Calculated properties

compound	space group	system	theory	magnetic moment [μB/atom]
MgV₂Rh₃	No. 123	-	DFT-PBEsol	0.04
FeNiP	No. 189	+5.4% shear strain between [11-20] and [0001]	vdW-DF-C09	0.42
Na₂MoBr₆	No. 148	-1.5% uniaxial strain along [11-20]	SOGGA	0.22
La₂Co₂NiPtAs₄	No. 21	-	PBEsol+SOC	0.21